Calculated properties

| crystal | system | functional | remark | result |
|---|---|---|---|---|
| Ca-substituted perovskite SrTiO3 (6 Ca on Sr sites per 8 formula units) | one quasi-random cell, stress-free, space group P42mc, pseudocubic axes a ≤ b ≤ c | r2SCAN+rVV10 | not checked against measurements; the perovskite cell's tilts and polarity may come from its cation order | average M–X–M angle between connected octahedra 157.5 ° |
| amorphous InGaZnO4 (cooled at 3 K/ps) | O atom (bonded to 1 In and 2 Ga at 1.81 to 2.10 Å), defect-free, quenched sample 3 | DFT-r2SCAN | such values missed their lab check; a learned potential made the glass | ¹⁷O QCC (C_Q) 3.67 MHz; asymmetry η_Q of the quadrupole coupling tensor 0.16 |